DFT results

With WC, we obtain for orthorhombic BiPbRu (Fdd2, #43) (remark: doubtful: the cell and its end members may not have kept one structure) a mixing energy relative to RuBi2 and RuPb2 in the Pnnm structure of 42.57 meV atom⁻¹.